Formula	Space group	System	Functional	Magnetic moment [μB/atom]
CrPtF6	P-31c	lattice parameters set to CoPtF6 values	r²SCAN+rVV10	0.50
ZnNiO2	R3m	spins parallel	WC	0.50
AuMnZrS4	Imma	-	r²SCAN	0.57
BaCoC2O6	R-3m	ferromagnetic (10-11) sheets with alternating magnetization	PBEsol	0.00